First-principles data

Crystal & Symmetry & Case & Method & V/N [Å³ per atom] \\
\hline
triclinic CaZrC$_4$ (calcium zirconium carbide) & P$\bar{1}$, triclinic & +2.4% equibiaxial strain in (001) & DFT-PBEsol & 13 \\